DFT results

[r2SCAN ΔSCF on r2SCAN+rVV10 geometries] bare (0001)-oriented ruthenium surface, O atom (in C4O4W; bonded to C, and to Ru of the surface; one of 2 alike) of the adsorbed product of the step W(CO)5* → W(CO)4* + CO* (earlier: W(CO)6 dissociates at its bond to CO), coverage = 0.99/nm2 (remark: its lab check passed, but had no case like this; the product may have lower forms): Fermi-referenced O 1s XPS binding energy calibrated to a single measured peak = 530.98 eV
[r2SCAN+rVV10] polar orthorhombic (Pca21) HfO2 with Ti on 25% of the cation sites, stress-free, one quasi-random Hf24Ti8O64 cell, uniform polarization reversal through the tetragonal structure (remark: the tetragonal structure is no minimum here, so the path may pass by others): anion switching displacement relative to the cations (mean) = 0.543 angstrom, effective charge per anion over the polarization reversal path = -1.96 e
[ωB97M-V//ωB97X-D3(BJ)] gas-phase abstraction from Nb(CH3)3Cl2 by SiH3 to form Nb(CH3)3Cl and SiH3Cl (remark: this method missed its lab check on transition metals' reaction enthalpies): ΔH_rxn at 298 K = -97.3 kJ/mol, reaction Gibbs free energy (T = 100 °C, p = 1 bar) = -109.7 kJ/mol, reaction Gibbs free energy (T = 200 °C, p = 1 bar) = -113.6 kJ/mol, reaction Gibbs free energy (T = 300 °C, p = 1 bar) = -117.5 kJ/mol, reaction Gibbs free energy (T = 400 °C, p = 1 bar) = -121.5 kJ/mol
[harmonic transition-state theory on r2SCAN+rVV10//rev-vdW-DF2] reaction Ru(CH3C(CH2)C(CH2)CH2)* → Ru* + CH3C(CH2)C(CH2)CH2* on Ru/Si-terminated CsCl-type RuSi(110) (remark: the same calculation in rev-vdW-DF2 missed its lab check on barriers; a much lower path may exist; DFT didn't follow the whole path): log10 kf(200 °C) in s⁻¹ = -18.9, log10 kf(300 °C) in s⁻¹ = -13.2, log10 kf(400 °C) in s⁻¹ = -9.2, log10 of the backward rate constant in site⁻¹ s⁻¹ at 300 °C and unit coverages = -2.0
[r2SCAN+rVV10] bare Mo(110), dichlorobis(cyclopentadienyl)hafnium adsorbed, 1.12 nm² cell: adsorption energy of the intact molecule, negative when bound = -2.44 eV
[RPBE on rescaled r2SCAN geometries] Au (Fm-3m), H_i, a further low-energy defect structure, 3 Au adjacent to the H atom, which lies 1.73 Å from the closest ideal Au site (remark: not checked against measurements): energy relative to the most stable r2SCAN site (H with 4 Au neighbors) excluding zero-point energy = 0.11 eV
[detailed balance with unit sticking on optB88-vdW//rev-vdW-DF2] 1,3-cyclohexadiene molecule adsorbed on the (110) surface of tungsten, chd: 1,3-cyclohexadiene (remark: the same calculation in rev-vdW-DF2 missed its lab check on binding energies): log10(k_des/s⁻¹) at 200 °C = -8.5, log10(k_des/s⁻¹) at 300 °C = -3.9, log10(k_des/s⁻¹) at 400 °C = -0.6
[r2SCAN+rVV10] (10-10) slab in vacuum with 6 cation layers cleaved from bulk wurtzite ZnO (space group P6_3mc), 2×1 cell, with 1 × (O replaced by 2 F) on each face per 34 Å² cell (remark: not checked against measurements): interlayer separation Δz between cation planes 1 and 2 (plane 1 at the surface, two-face average) = 2.809 angstrom, interlayer separation Δz between cation planes 2 and 3 (plane 1 at the surface, two-face average) = 2.794 angstrom, interlayer separation Δz between cation planes 3 and 4 (plane 1 at the surface, two-face average) = 2.798 angstrom
[RPBE] RhSi (P213), Rh_Si–V_Si defect complex (remark: not checked against measurements): E_bind for Si vacancy and Rh on Si's site (positive if bound) = 0.18 eV
[HSE06 ΔSCF on r2SCAN+rVV10 geometries] bare monoclinic HfO2(-111), surface O atom (bonded to O and 2 Hf; 1.5 Å below the adsorbate-free surface's top heavy atom; one of 2 alike) beside reacted XeF2 (split into Xe (on Hf) and 2 × F (on Hf)), coverage 0.76 per nm² (remark: its lab check passed, but had no case like this; other products may be lower; less sure, as electrons probably drifted into a level that the hole pulls down): O 1s XPS peak position on a binding-energy scale zeroed at the adsorbate-free surface's vacuum level and calibrated with one measured line = 537.34 eV, ΔEB(O 1s) relative to the substrate line = 1.86 eV
[r2SCAN ΔSCF on r2SCAN+rVV10 geometries] NiAl(110) (clean surface), N atom (in H7NSi3; bonded to 3 Si, and to Al of the surface) of reacted trisilylamine (split into H7NSi3 (on Al and Ni) and 2 × H (on Ni)), coverage = 1.08/nm2 (remark: its lab check passed, but had no case like this; other products may be lower): Fermi-referenced N 1s XPS binding energy calibrated to a single measured peak = 397.73 eV
[HSE06 hybrid DFT] interstitial O2 in an amorphous In–Ga–Zn oxide with atomic ratio In:Ga:Zn = 3:2:1 (remark: a learned potential made the glass; not checked against measurements, and a related check on crystals missed): SD of ε(0/-2) over sites next to voids = 0.24 eV, SD of ε(0/-1) over sites next to voids = 0.40 eV, SD of ε(-1/-2) over sites next to voids = 0.22 eV
[transition-state theory on r2SCAN+rVV10] B/P co-doped amorphous silica (3 B and 2 P per 14 Si, Si28B6P4O75 supercell), one Xe atom, closest guest–host pair Xe···O at 2.87 Å, in one cell's bottleneck, bounded by a ring of 5 Si, 2 P and 7 O and centred 0.87 Å from the nearest atom of the glass without the guest (remark: not checked against measurements; the glass is a bond-switching model; bonds of the glass change; counted from a lower form of the glass; uncertain by an order of magnitude or more; a real film may be far more permeable): log₁₀[P/(mol m⁻¹ s⁻¹ Pa⁻¹)] (that cell, dilute gas, 25 °C) = -48.0, log₁₀[P/(mol m⁻¹ s⁻¹ Pa⁻¹)] (that cell, dilute gas, 200 °C) = -35.6, log₁₀[P/(mol m⁻¹ s⁻¹ Pa⁻¹)] (that cell, dilute gas, 400 °C) = -29.3, log₁₀[P/(mol m⁻¹ s⁻¹ Pa⁻¹)] (that cell, dilute gas, 900 °C) = -22.9
[HSE06-D3(BJ)//r2SCAN+rVV10] hydroxylated (101) surface of α-cristobalite SiO2, 4.9 OH nm⁻², all single silanols, reaction O-AlMeCl* + H2O + H2O → O-AlCl(OH)* + CH4 + H2O (co-reactant's ligand exchange; following O-H* + AlMe2Cl → O-AlMeCl* + CH4; the grafted Al is bonded to one O and one OH of the surface), 1.63 nm² surface cell (remark: not checked against measurements): co-adsorption energy of both molecules before reaction, negative if bound = -1.69 eV, reaction energy with both reactants and products at infinite separation = -0.68 eV, ΔE_rxn from the separated reactants to the separated products, at the most favourable site found = -1.51 eV, energy of the adsorbed products relative to the separated reactants, before desorption = -2.39 eV, energy cost of releasing both volatile products from the surface into the gas phase = 1.71 eV
[r2SCAN meta-GGA] amorphous mixed oxide of indium, gallium and zinc in the atomic proportions 1:2:1, In atom (neighbours O at 2.04, 2.13, 2.25 and 2.40 Å; H at 1.78 Å; nearest metal Ga at 3.05 Å; 1.78 Å from the defect) at interstitial H (charge -1; as H on metal; nearest metals In at 1.8 Å, In at 2.6 Å, In at 3.2 Å, In at 3.4 Å and Ga at 3.4 Å) (remark: not checked against measurements; a learned potential made the glass; usually not the lowest form at this charge; without the cell's charged background, about 0.2 eV higher per unit of positive charge; with the core hole its sign may differ): In 1s BE shift (initial state only) vs. mean In BE of the defect-free film = 0.35 eV, In 1s binding energy shift without final-state effects, relative to the same atom in the absence of the defect = 0.00 eV
[r2SCAN-D4/SMD//B3LYP-D4 with no outer waters and a literature proton hydration energy] formation of [SbF(OH)4]²⁻ and H⁺ from [SbF(OH)3]⁻ and H2O in water (remark: the same calculation in ωB97M-V/SMD missed its lab check; the method's mean absolute error on like measurements is 4.0 log units): pK_a at 25 °C = 24.7
[HISS] N on O's site with added H near the interface of amorphous HfO2 on amorphous InGaZn4O7, 0.5 Å into the amorphous InGaZn4O7 from interface 1 (remark: one site in one model; the passivant doesn't stay bonded at the defect; a nearby site is lower; a lower state of another sort isn't counted; includes a wider rearrangement of the stack; its depth differs with its charge; the same calculation in HSE06 missed its lab check): Et − Ev (+4/+3), a-InGaZn4O7 = 1.92 eV
[r2SCAN meta-GGA] amorphous In-Ga-Zn oxide (In:Ga:Zn = 1:1:4), O atom (bonded to 1 In and 3 Zn; 3.62 Å from the defect) at interstitial H (charge -1; as a hydroxyl; nearest metals Ga at 2.5 Å, Zn at 2.7 Å, In at 2.8 Å, Ga at 3.4 Å and Zn at 3.6 Å) (remark: not checked against measurements; a learned potential made the glass; metals trap two of the electrons, and in HSE06 such forms are almost never as stable as charge +1; includes a lasting rearrangement of the glass; without the cell's charged background, about 0.2 eV higher per unit of positive charge; with the core hole its sign may differ): O 1s BE shift (initial state only) vs. mean O BE of the defect-free film = -0.07 eV, O 1s binding energy shift without final-state effects, relative to the same atom in the absence of the defect = 0.23 eV
[HSE06 on r2SCAN geometries] amorphous In2O3, In atom (bonded to 5 O at 2.04 to 2.25 Å), pristine structure from quench run 2 (remark: such values missed their lab check, which had only other elements; a learned potential made the glass): nuclear quadrupole interaction constant C_Q(¹¹⁵In) = -296 MHz
[ωB97M-V//r2SCAN+rVV10] GaMe3 adsorbed on Ge(100)-(2×1), with one Cl on each dimer atom, coverage 0.78 per nm², reacted: split into GaC2H6Cl (with Cl from the surface, unbound) and CH3 (on Ge), 1 Ga-C bond opened (remark: not checked against measurements; other products may be lower): reactive adsorption energy relative to the gas-phase molecule (negative = exothermic) = -1.67 eV
[HSE06 on r2SCAN+rVV10 geometries] free-standing (100) film of 3 cation layers cut from body-centred tetragonal (P42/mnm) GaN, clean slab, indexed to a 5.5 × 5.5 × 3.2 Å bulk cell (remark: this method missed its lab check; the k-mesh can miss a band edge): average bulk-referenced IP of the two surfaces = 6.28 eV
[HSE06 on r2SCAN geometries] amorphous InGaZnO4, O atom (bonded to 2 In and 1 Ga at 1.92 to 2.12 Å), defect-free, quenched sample 6 (remark: such values missed their lab check; a learned potential made the glass): electric quadrupole coupling constant C_Q of the O-17 nucleus = 5.57 MHz
[LAK] Ti2InN MAX phase, structure optimized with r2SCAN: vF (Fermi-surface average) = 4.04 ×10⁵ m/s
[scalar-relativistic LDA] an isolated pair of neutral Be and Sn atoms, lowest electronic state found, relative to the separate atoms (remark: not checked against measurements): interaction potential at an internuclear distance of 0.9 Å = 63.19 eV, interaction potential at an internuclear distance of 1 Å = 41.35 eV, interaction potential at an internuclear distance of 1.1 Å = 27.71 eV, interaction potential at an internuclear distance of 1.2 Å = 18.79 eV, interaction potential at an internuclear distance of 1.3 Å = 12.72 eV, interaction potential at an internuclear distance of 1.4 Å = 8.479 eV
[DFT-LDA] Sr-substituted polar orthorhombic ZrO2 with Sr on 3.12% of cation sites and 1.56% of the O sites vacant to compensate it, (001) film, +2% biaxial strain, Zr31SrO63 SQS cell, homogeneous polarization switching with polar and spacer layers interchanged (remark: the same calculation in r2SCAN+rVV10 missed its lab check; real films switch at far lower fields): theoretical intrinsic coercivity from the steepest slope of the polarization-reversal path, forward = 28.6 MV/cm, homogeneous-switching coercive field from the path's steepest slope, backward = 16.9 MV/cm
[ωB97M-V/C-PCM//B3LYP-D4] formation of GeF3(OH) and SnH4 from H2O and GeF3(SnH3) in aqueous solution, in pure water, 1 M undissociated molecules, continuum solvation only (remark: checked against only a few measurements): free-energy change ΔG from reactants to products at 25 °C = 32.6 kJ/mol
[RPBE on r2SCAN geometries] WN (Pm-3m), Mn_W (remark: not checked against measurements): dissolution energy of Mn with elemental bulk Mn and W as reference states = 0.84 eV
[DD-r2SCAN] A-type La2O3, V_O, O site in a shell of 4 La, mean radius 2.39 Å, charge states -1 and -2 with net moments of 1 μB and 2 μB respectively, the -1 state being metastable (remark: one charge is never the lowest (negative U); the spin is unsure; the carrier changes its orbital on the way; such barriers missed their lab check, and real ones can be far lower): classical electron capture barrier at charge -1 from the configuration coordinate diagram = 0.00 eV, Eb (Marcus), electron capture, q = -1 = 0.00 eV
[r2SCAN meta-GGA] S substituting for Ni at the metastable form of the coincidence interface of NiAl(110) with N-terminated wurtzite AlN(000-1), on the most open Ni position, 1 solute per 0.93 nm², 8:11 surface-cell ratio, 12.4° in-plane rotation, AlN under 3.7% and -2.7% strain (remark: not checked against measurements; an idealized interface, with no sites tried inside the AlN; the clean interface may be only metastable; a lower, rearranged form isn't counted): E_seg relative to a substitutional site in bulk NiAl (negative if bound) = -2.87 eV
[LAK on r2SCAN geometries] amorphous oxide of Ga and Zn in the atomic ratio 1:5, Zn atom (neighbours O at 1.93, 1.94 and 2.04 Å; nearest metal Zn at 2.71 Å; 1.97 Å from the defect) at an O vacancy (charge +1; the missing O was bonded to 4 Zn; nearest metals Zn at 1.8 Å, Zn at 2.0 Å, Zn at 2.2 Å, Zn at 2.7 Å and Zn at 3.6 Å) (remark: a learned potential made the glass; this form is never the stable one in HSE06): local s spin magnetization inside the PAW sphere = 0.041 electrons, p-orbital spin population in the atom's PAW sphere = 0.051 electrons, d-orbital spin population in the atom's PAW sphere = 0.008 electrons
[rev-vdW-DF2] dissociation of adsorbed Si2H6 into adsorbed SiH3SiH2 and H on Cl-precovered Rh(111) (4.0 Cl atoms per nm²), surface cell area 1.01 nm² (remark: this method missed its lab check on clean surfaces' barriers; it may split as it lands; the saddle is mainly another motion than the bond's breaking): activation barrier relative to the adsorbed reactant = 0.01 eV
[HSE06 on r2SCAN+rVV10 geometries] 4H-BaCeO3, fully relaxed, space group P31c (remark: not checked against measurements; the 4H hexagonal cell's phonons weren't tested): calculated Eg = 4.03 eV